[r2SCAN] rhombohedral Ti3Mg2 (space group R-3m), -2.4% biaxial strain in the (0001) plane, other dimensions held: lowest ω_opt(Γ) (< 0 if imaginary) = 179.3 cm^-1